First-principles data

- bare (111) face of copper, reaction [C2F3O2]* + HfCl4 → Cl* + [C2F3O2]HfCl3* at a full inhibitor layer of CF3COOH (bound by CF3COOH → C2O2F3* + ½ H2; 6.1 per nm²), less one molecule per cell,, 1.48 nm² of surface per supercell: r2SCAN+rVV10 net Bader charge of the reacting Cu atom at the TS 0.12 e, net Bader charge of the reacting O atom at the TS -1.27 e, net Bader charge of the reacting Hf atom at the TS 2.51 e, net Bader charge of the reacting Cl atom at the TS -0.57 e